Calculated properties

tetragonal VRuNiGa [I-4m2]
functional: r²SCAN
DOS near EF (about ±0.4 eV): 0.653 states/eV per atom

orthorhombic MoSi3C4 [Pmm2], Ga_Si defect (site 2 of 2), 16.7% Ga
functional: HSE06
DOS near EF (about ±0.4 eV): 0.240 states/eV per atom

monoclinic Pd5Au6 [C2/m], Cu_Pd defect (next to 6 Au and 6 Pd), 1 in 15
functional: PBEsol
DOS near EF (about ±0.4 eV): 0.750 states/eV per atom

tetragonal Ca2NiAgC [P4/mmm], N_C defect, 1 in 6
functional: HSE06
DOS near EF (about ±0.4 eV): 0.314 states/eV per atom

Sc3Zr5N8 [R-3m], O substituting for N (next to 3 Sc and 3 Zr), 1 in 16
functional: PBEsol
DOS near EF (about ±0.4 eV): 0.282 states/eV per atom

orthorhombic TaMnNiRh5 [Pmmm]
functional: r²SCAN
DOS near EF (about ±0.4 eV): 0.879 states/eV per atom
spin polarisation in the vicinity of the Fermi level: 14.15 %
highest spin magnetic moment among all atomic sites: 3.873 μ_B
TaMnRh6–TaMnNi6 mixing energy (P4/mmm endmembers as reference): 2.677 meV atom⁻¹

hexagonal LaYSc6 [P-6m2], Zr_Sc defect (site 2 of 2), 16.7% Zr
functional: PBEsol
DOS near EF (about ±0.4 eV): 1.569 states/eV per atom

VPd14Ga [P4/mmm], neutral Pd vacancy (site 1 of 5), 32-atom cell
functional: r²SCAN+D3(BJ)-ATM
DOS near EF (about ±0.4 eV): 1.053 states/eV per atom

orthorhombic Zr2TiRh3 [Immm], neutral Rh_i defect, 36-atom cell
functional: HSE12s
DOS near EF (about ±0.4 eV): 0.431 states/eV per atom

Ta5Nb2MoC8 [C2/m], neutral B interstitial, 32-atom cell
functional: mBEEF
DOS near EF (about ±0.4 eV): 0.288 states/eV per atom

tetragonal La3ScSn12 [P4/mmm], neutral C_i defect, 32-atom cell
functional: PBEsol
DOS near EF (about ±0.4 eV): 0.545 states/eV per atom

SnPt3SSe7 [P3m1], neutral Pt vacancy (site 1 of 3), 36-atom cell
functional: HSE06+D3(BJ)
DOS near EF (about ±0.4 eV): 0.093 states/eV per atom